Simulation summary

formula, space group, system, method, result
In3NPAs, P3m1, "(11-20) surface, 4.0 Å film", PET-MAD-S 1.6 (machine-learned potential), surface energy 0.4 J/m2
alpha-PbO2-type GeO2 (100) surface, #60, 6.6 Å thick, PBE, surface energy 1.3 J/m2
ordered SnS1.5Se0.5, #44, "neutral Li interstitial, 24-atom supercell, referenced to the pure elements", PBEsol, energy of formation -1.8 eV
ZnInGaTe4, #82, -, SevenNet-l3i5 (machine-learned potential), elastic tensor component C44 18.59 GPa; highest Gamma-point phonon wavenumber of the calculated cell 194.9 cm⁻¹; ΔE_mix vs. I-4 ZnIn2Te4 and I-4 ZnGa2Te4 -0.174 meV atom⁻¹; Poisson's ratio (Hill) 0.269; longitudinal sound speed in the polycrystalline material 2.977 km/s; transverse wave speed cT in a polycrystalline solid 1.674 km/s